Simulation summary

Within GGA-PBEsol, O-site C (C_{O}) in Ca4IrO6 [R-3c] (site fraction 1/24) is found to have a total magnetization of the cell of 2 μB and a maximum site-projected spin moment of 0.412 μB.